Calculated properties

Ti4NbN5 (R-3m)
functional: r2SCAN
formation energy: -1.8 eV/atom

AlSn2Ge2 (I-4)
functional: r2SCAN+rVV10
formation energy: 0.1 eV/atom

Na₂BiTi₂TaO₃F₁₂ (No. 9)
functional: r2SCANh
formation energy: -3.3 eV/atom

Hg₃Zn₃Se₂S₄ (No. 115)
functional: r2SCAN
formation energy: -0.6 eV/atom

Li-Ti-Pd-In compound LiTiPdIn (No. 216)
functional: r2SCAN
formation energy: -0.5 eV/atom

Cu₂Ge₃As₂Te₂ (No. 44)
functional: r2SCAN+rVV10
formation energy: -0.1 eV/atom

Sr3Ti2O6 (Imm2)
functional: r2SCAN
formation energy: -3.2 eV/atom

CsCu₂Se₂ (cesium copper selenide) (No. 139)
functional: r2SCAN
formation energy: -0.7 eV/atom